[DFT-PBEsol] Ir4Pd5 (space group I4/mmm): N(E) within ~0.2 eV of E_F = 1.174 states/eV per atom
[DFT-PBEsol] Heusler FeCo2Ge (space group Fm-3m, No. 225), -1% equibiaxial strain in (001) (remark: doubtful: the average over energy may be far from the value at the Fermi level itself, and can even change the other way): N(E) within ~0.2 eV of E_F = 1.157 states/eV per atom
[MS2] tetragonal VNi7Ge2 (space group I4/mmm, No. 139), under an applied pressure of 2 GPa: N(E) within ~0.2 eV of E_F = 0.446 states/eV per atom
[rev-vdW-DF2] hexagonal Hf4AuGeC2 (space group P-6m2, No. 187), +3% biaxial strain in (0001), no Poisson relaxation: N(E) within ~0.2 eV of E_F = 0.477 states/eV per atom